We ran transition-state theory on r²SCAN+rVV10 on the reaction SiH2I2 → SiH2I* + I* at a full inhibitor layer of butanethiol (bound by BuSH → C4H9S* + ½ H2; 6.1 per nm²) on bare (110) face of tungsten (1.48 nm² cell, gas at 10 Pa) (remark: not checked against measurements; a higher saddle may lie on the way; from a constrained structure, not a true saddle; the inhibitors move aside, over an unknown barrier; the top may be a constrained point on the way into the layer; with estimated vibrations) and found that its log10 of the pre-exponential factor for the reaction from the adsorbed state in s⁻¹ at 400 °C is 12.9.